According to r2SCAN + Kubo-Greenwood on PBEsol geometries, randomly placed Ru atoms on Ta sites in TaC [Fm-3m] (12.0 per 100 lattice sites, or 24% of the Ta sites, atoms at rest, averaged over directions) (remark: not checked against measurements) has a ρ0 of 212 micro-ohm cm and a residual electrical resistivity normalized by defect concentration of 18 μΩ cm per % of sites.